Calculated properties

MoSi2 (I4/mmm), diffusion of interstitial Mn / RPBE on r2SCAN geometries (remark: not checked against measurements; may not be converged with the cell's size; a lower path may be missing) / solution energy at the highest saddle (against bulk Mn) 6.28 eV
2×1 reconstruction of clean Si0.5Ge0.5(001), band of the umbrella of SiH3 bonded to Si (one mode per cell) at the reacting site after the step SiH4(g) → SiH3* + H* (at the two atoms of one dimer (bare Si and bare Si)), 2.5 nm² cell / DFT (PBEsol) (remark: not checked against measurements; the product may have lower forms) / infrared intensity (per cell, field normal to the surface) 110 km/mol
gaseous RhCp(CO)(PMe3), name: carbonyl(cyclopentadienyl)(trimethylphosphine)rhodium / G0W0@ωB97X-D3(BJ)//ωB97X-D3(BJ) (remark: not checked against measurements) / binding energy of occupied level 7 (counted from the highest, with levels of like energy grouped) 10.9 eV / binding energy of occupied level 8 (counted from the highest, with levels of like energy grouped) 12.2 eV / binding energy of occupied level 9 (counted from the highest, with levels of like energy grouped) 12.9 eV / binding energy of occupied level 10 (counted from the highest, with levels of like energy grouped) 13.2 eV / binding energy of occupied level 11 (counted from the highest, with levels of like energy grouped) 13.7 eV / binding energy of occupied level 12 (counted from the highest, with levels of like energy grouped) 13.9 eV
α-Al2O3 (R-3c), Re on Al's site, net spin 2 μB at charge 0 and 1 μB at charge -1 / HISS (remark: this method missed its lab check) / transition level above valence band (0/-1) 6.76 eV / transition level below conduction band (0/-1) 2.69 eV
threefold-coordinated N with a dangling bond (bonded to two Si and one Ga) near Si3N4/Al0.25Ga0.75N interfaces on polar Al0.25Ga0.75N faces, 1.4 Å into the amorphous Si3N4 from interface 1, the metal face, (0001), of Al0.25Ga0.75N against Si3N4, total charge 0, reaction: N-H + H′2 → N-H′ + HH′ / r2SCAN meta-GGA (remark: one path at one site in one model; not checked against measurements) / reaction energy (final less initial state) 0.00 eV
gaseous SbCl2(OiPr), name: dichloro(isopropoxo)antimony / ωB97M-V//ωB97X-D3(BJ) (remark: not checked against measurements) / vertical ionization energy 10.32 eV / adiabatic electron affinity 1.49 eV / anion vertical detachment energy 3.37 eV
single O atom on free-standing 1H-MoS2 (monolayer), two S vacancies, one per face, at the shortest possible distance / transition-state theory on HSE06-D3(BJ) on r2SCAN+rVV10 geometries (remark: not checked against measurements; bonds of the sheet break open; only between two bound sites, not for getting free; assumes that the spin changes freely; leaving the opening costs more; rough, by a factor of ten or more; no tunnelling) / log10 of the rate of crossing the barrier through the sheet in s⁻¹ (from where it lands, 25 °C) -3.4 / log10 of the rate of crossing the barrier through the sheet in s⁻¹ (from where it lands, 400 °C) 5.8
quartz (SiO2) (P3221), F at an interstitial site, net spin 1 μB at charge 0 and 0 μB at charge -1 / r2SCAN meta-GGA / mass-weighted displacement ΔQ between the charge states (0/-1) 3.31 amu^½ Å / largest displacement of an atom between the charge states (0/-1) 0.39 Å
loss of CH3 from adsorbed Al(CH3)3, giving Al(CH3)2* and CH3*, on Al-terminated RuAl(100) already carrying 11.2 CO per nm², 1.07 nm² cell / r2SCAN+rVV10//rev-vdW-DF2 (remark: the same calculation in rev-vdW-DF2 missed its lab check on clean surfaces' barriers; the layer rearranges into a higher form than its reference, and a lower one may exist; an adsorbed state may be short-lived; the surface itself rearranges; the path may rise further; only an estimate, as no saddle converged) / reverse activation barrier from the separately adsorbed products 2.48 eV
In0.5Ga0.5P(001)-(2×2) surface covered by H, band of the bend of PH bonded to Ga, In and P (the lower in wavenumber of 2 such; one mode per cell) at the reacting site before the step Zn(CH3)2(g) + H* → ZnCH3* + CH4(g) (at a surface P atom; with one H on each dimer), 1.3 nm² cell / DFT (PBEsol) / harmonic wavenumber 565 cm-1
Ti on Hf's site near the interface of monoclinic HfO2(001) on amorphous SiO2, 0.8 Å into the monoclinic HfO2 from interface 2, at a site bonded to 7 O / HISS (remark: one site in one model; the same calculation in HSE06 missed its lab check) / effective correlation energy U (charge -1) 2.36 eV
non-crystalline GeSe2, one CH4 molecule, at one cell's lowest site, centred 3.43 Å from the nearest atom of the undisturbed glass, closest contact H to Se 2.87 Å / r2SCAN+rVV10 (remark: not checked against measurements; a learned potential made the glass) / solution energy (from the free gas, negative if bound) -0.21 eV / zero-point correction to the solution energy 0.04 eV
Ru (P63/mmc), ordered alloy with Te on 1 of 16 Ru sites, neutral Ru15Te cell of symmetry P-6m2, in tension along [0001], other stresses relaxed / r2SCAN meta-GGA (remark: not checked against measurements; run without spin, though a magnetic state lies lower at the highest stress; earlier instabilities weren't tested; the pure host has one before its peak) / ideal tensile strength (first peak of the true stress) 33.4 GPa / engineering tensile strain at the peak stress 11.2 % / change in the ideal tensile strength from the pure host's -26.5 %
β-Si3N4(0001) with NH2 at 6.0 × 10¹⁴ cm⁻² and NH at 6.0 × 10¹⁴ cm⁻², reaction N-H* + N-Sn(NMe2)3* → (N)2Sn(NMe2)2* + HNMe2 (later ligand exchange; following N-H* + Sn(NMe2)4 → N-Sn(NMe2)3* + HNMe2; the grafted Sn is bonded to one NH of the surface), 1.50 nm² cell / HSE06-D3(BJ)//r2SCAN+rVV10 (remark: not checked against measurements) / reaction energy (to the separated products, at the best site found) 0.36 eV
subsurface interstitial F under the Al-terminated NiAl(100) surface, the most weakly bound atom of an adsorbed layer of 10.6 F atoms/nm² (7 per cell), with the others left on the surface, most stable site up to 2.15 Å deep / BEEF-vdW on rescaled rev-vdW-DF2 geometries (remark: the same calculation in rev-vdW-DF2 missed its lab check on pure metals; reference state: metastable, as a structure with a displaced host atom lies lower) / energy relative to F on the surface 1.85 eV
adsorbate-free wurtzite-type ZnO(10-10), C atom (in C6H18N3Sn; bonded to 3 H and N; one of 6 alike) of the adsorbed product of the step Sn(NMe2)4 → Sn(NMe2)3* + NMe2*, coverage 0.75 per nm² / r2SCAN ΔSCF on r2SCAN+rVV10 geometries (remark: its lab check passed, but had no case like this; the product may have lower forms) / core-level C 1s binding energy (from the vacuum level of the adsorbate-free surface, calibrated to one measured line) 291.32 eV
cubic Y2O3 (Ia-3), Ge on Y's site next to a vacancy of Y, charge -1, spin 1/2, on the Y site with 6 O at a mean 2.28 Å and the Y site with 6 O at a mean 2.28 Å, about C1 symmetry, nucleus: Ge with 4 O at 1.76 to 1.81 Å, part of the defect, 2.85 Å from the atom with the most spin / DD-PBE0 on HSE06 geometries (remark: this charge is never the stable one) / quadrupole coupling eQVzz/h of ⁷³Ge 31.7 MHz / net spin on the atom (in its Voronoi cell) -0.004 electrons
bare rutile GeO2(110), ordered monolayer of the amine C18H39N (R-NH2 → RNH2*, R = octadecyl) / optB88-vdW on rev-vdW-DF2 geometries (remark: not checked against measurements; sensitive to the slab's thickness; a small difference, which magnifies errors; at one density or more, not every molecule is bonded to the surface) / reaction energy per added molecule (on going from 3.74 to 4.20 per nm², negative if favourable) -2.4 eV
AlN, Ti–H defect pair (Ti_Al–H_i), charge -1, spin 1/2, about Cs symmetry, nucleus: Ti with 1 H at 1.73 Å and 4 N at 1.99 to 2.13 Å, part of the defect and with the most spin / HSE06 hybrid DFT (remark: transition-metal guests' couplings missed their lab check; much of the isotropic part may be the PAW potential's error; the orbital term is left out, and may be large) / isotropic ⁴⁷Ti hyperfine coupling a 36.6 MHz
HfN (Fm-3m), unsupported 0.45-nm-thick nanosheet with (100) faces, made, 2 atomic layers, 300 K, current along [011] / RPBE on rescaled r2SCAN geometries (remark: not checked against measurements) / ballistic conductance per width 7.72 G₀/nm / ballistic conductance per cross-sectional area 1.31 ×10¹⁵ S/m² / ratio to the bulk's ballistic conductance per area 1.16 / ratio to the bulk's conductivity (at the same constant relaxation time) 0.849
gas-phase dissociative ionization e⁻ + CoH(cod) → CoH + cod⁺ + 2 e⁻, cod: 1,5-cyclooctadiene / B2GP-PLYP-D3(BJ)//ωB97X-D3(BJ) (remark: not checked against measurements; a ground state's spin is unsure; spin-contaminated; an electronic state is unsure) / thermochemical threshold energy at 0 K 10.20 eV
hydroxylated m-HfO2(-111) surface with terminal OH, bridging OH and H2O coverages of 2.3, 2.3 and 2.3 nm⁻², O atom (bonded to H and C, and to Hf of the surface) of intact adsorbed MeOH, coverage 0.76 per nm² / PBEsol ΔSCF on r2SCAN+rVV10 geometries (remark: its lab check passed, but had no case like this) / core-level O 1s binding energy (from the vacuum level of the adsorbate-free surface, calibrated to one measured line) 538.64 eV / core-level O 1s binding-energy shift (relative to the substrate's own line) 3.76 eV
Co (P63/mmc), in shear on (10-10) along [-12-10], other stresses relaxed / r2SCAN meta-GGA / true shear stress (at 5.2% shear strain) 2.21 GPa / true shear stress (at 5.7% shear strain) 2.07 GPa
Fe adatom on free-standing monolayer 2H-MoSe2 / dielectric-dependent range-separated hybrid r2SCAN (remark: the same atoms are lower as another defect; such values missed their lab check) / transition level above valence band (0/-1) 2.19 eV / transition level below conduction band (0/-1) 0.25 eV / transition level relative to the vacuum level (0/-1) -3.80 eV
reaction Al(iPr-amd)I2* → AlI2* + iPr-amd* on Al/Cu-terminated η2-CuAl(001) (axes b < c < a), iPr-amd: N,N'-diisopropylacetamidinate / RPBE//rev-vdW-DF2 / activation barrier from the adsorbed reactant 0.51 eV / energy of the transition state relative to the gas-phase reactant 0.57 eV
InGaZnO4 (amorphous, quench rate = 3 K/ps), Zn atom (bonded to 4 O; 3.65 Å from the defect) at an O vacancy with one H 2.4 Å away (charge -1; as H on metal; the missing O was bonded to 2 Ga and 1 Zn; the metals nearest to the vacant site are Zn at 1.4 Å, Ga at 1.4 Å, Ga at 2.0 Å, Zn at 3.4 Å and Zn at 3.7 Å) / r2SCAN meta-GGA (remark: not checked against measurements; a learned potential made the glass; it may ionize in a larger cell; metals trap two of the electrons, and in HSE06 such forms are almost never as stable as charge +1; without the cell's charged background, about 0.2 eV higher per unit of positive charge; with the core hole its sign may differ) / initial-state Zn 1s binding-energy shift (relative to its element's mean in the defect-free film) 0.16 eV / initial-state Zn 1s binding-energy shift (relative to the same atom without the defect) 0.17 eV
HfZrO4 (Cmmm), substitutional Cd impurity at the Zr site / DD-RSH-CAM (remark: this charge state isn't settled) / distance from the Cd atom to its nearest neighbour, O (charge -2) 2.22 Å / displacement of the Cd atom from the lattice site (charge -2) 0.00 Å
H/Si(001)-(2×1), H-covered everywhere but the reaction site, reaction GeH3SiH3(g) → GeH3* + SiH3* (dissociative adsorption) at neighbouring atoms of two dimers in one row (bare Si and bare Si), 2.36 nm² cell / r2SCAN+rVV10 / zero-point correction to the activation barrier (from the adsorbed state) -0.03 eV / zero-point correction to the transition-state energy (relative to the separated reactants) -0.02 eV / zero-point correction to the adsorption energy before reaction 0.01 eV
AlAs (F-43m), under a constant hydrostatic pressure of 4 GPa, in shear on (111) along [11-2], other stresses relaxed, stress and strain counted from the hydrostatic state / r2SCAN meta-GGA / strain normal to the plane (at 21% shear strain) -0.4 % / strain normal to the plane (at 24.5% shear strain) -0.7 % / strain normal to the plane (at 28% shear strain) -1.0 % / strain normal to the plane (at 31.5% shear strain) -1.4 % / strain normal to the plane (at 35% shear strain) -1.8 % / strain normal to the plane (at 38.5% shear strain) -2.3 %
near-interface Si dangling bond (back bonds: 2 Si, 1 O) in SiO2 on Si(001), 1.2 Å into the Si from interface 1, total charge +1, reaction: Si-H + H in a bond of the channel → bare Si + H2 / r2SCAN meta-GGA (remark: one path at one site in one model; the same calculation in HSE06 missed its lab check) / energy of the transition state relative to the neutral dangling bond alone, H2 in the gas and a hole at the valence edge of Si 0.66 eV / energy of the final state relative to the neutral dangling bond alone, H2 in the gas and a hole at the valence edge of Si -0.05 eV
β-ZrF4(-111), ligand transfer F* + AlCl(CH3)2 → Cl* + AlF(CH3)2, which hands Cl to a top Zr atom (originally bonded to 6 F), 1.80 nm² cell / r2SCAN+rVV10 (remark: not checked against measurements) / adsorption energy before reaction (negative if bound) -1.33 eV / reaction energy (from the separated reactants to the separated products) 0.05 eV / reaction energy (from the separated reactants to the adsorbed products, before desorption) -1.48 eV / desorption energy of the gaseous product 1.54 eV
ferroelectric Pca2_1 Hf0.5Zr0.5O2(001) film sandwiched between Ta-terminated TaN(111) electrodes under short-circuit conditions, 8 cation planes thick, ordered alloy, rock-salt TaN strained to fit the film, abrupt single-domain model, polarization counted from cubic fluorite, with 1 O added for each outermost cation at its top interface, polarized toward the top interface / PBEsol with a finer k-mesh on r2SCAN+rVV10 geometries (remark: not checked against measurements; an electrode reconstructed; an electrode reconstructed in the reference capacitor; includes any change in the interface's reconstruction) / energy change from the stoichiometric interface (relative to O2 at 0 K, uncorrected) -4.46 eV per O added